| formula | case | theory | remark | activation barrier for a jump into an adjacent vacant Cu site [eV] |
|---|---|---|---|---|
| Ge_Cu substitutional defect in amorphous Cu50Zr50 | mean over sites | PBEsol on r2SCAN geometries | not checked against measurements; a learned potential made the glass; some hops end in hardly any well; only 2 sites gave a value; sites were chosen for an easy hop of the host's atom | 0.21 |